Calculated properties

## Ni2 Ru1 Sc4 (space group R-3m, no. 166)
r2SCAN results
remark: metallic, and in good metals electrons carry most of the heat
Pugh ratio (K/G): 2.11
compressional wave velocity: 5.45 km/s
transverse elastic wave velocity vt: 2.93 km/s
average elastic wave velocity vm: 3.28 km/s
Debye temperature TD: 374 K
κL,min: 0.93 W/(m K)

## Cr1 Dy1 O6 Te1 (space group P-31c, no. 163)
r2SCAN+U results
Pugh ratio (K/G): 2.02
compressional wave velocity: 6.46 km/s
transverse elastic wave velocity vt: 3.52 km/s
average elastic wave velocity vm: 3.93 km/s
Debye temperature TD: 508 K
κL,min: 1.4 W/(m K)

## Mg1 Se8 Ti4 (space group C2/m, no. 12)
r2SCAN results
Pugh ratio (K/G): 1.54
compressional wave velocity: 4.17 km/s
transverse elastic wave velocity vt: 2.46 km/s
average elastic wave velocity vm: 2.72 km/s
Debye temperature TD: 288 K
κL,min: 0.64 W/(m K)

## Cr1 O4 W1 (space group Cmmm, no. 65)
r2SCAN+U results
Pugh ratio (K/G): 1.98
compressional wave velocity: 7.27 km/s
transverse elastic wave velocity vt: 3.99 km/s
average elastic wave velocity vm: 4.45 km/s
Debye temperature TD: 602 K
κL,min: 1.7 W/(m K)